DFT results

Crystal & Space group & Method & Remark & ΔE$_{f}$ [eV/atom] & experiment \\
\hline
La4FeSb2Se10 & Pbcm & PBE+D3 & D3 may have made this false & -1.3 & - \\
brucite (magnesium dihydroxide) & - & r2SCAN+D4 & - & -1.9 & formation enthalpy = -925.9 kJ/mol, or -1.919 eV/atom (brucite, 298 K, assessed for consistency with phase equilibria) \\